First-principles data

r²SCAN+rVV10 predicts that CaBi2S4 (Cmcm) has a cell volume per atom of 25 A^3/atom. r²SCAN predicts that LaIn2Pb (P4/mmm) has a cell volume per atom of 28 A^3/atom. r²SCAN predicts that Cs2CrPu3O12 (R-3m) has a cell volume per atom of 17 A^3/atom. r²SCAN+rVV10 gives ordered KIn1.5Ga0.5Br3 (C2/m) a cell volume per atom of 34 A^3/atom.